First-principles data

trigonal GaIn$_{2}$PAs$_{2}$(11$\bar{2}$0) surface (space group P3m1, #156), 4.2 Å film by r²SCAN -> calculated minimum vertical band gap 2.103 eV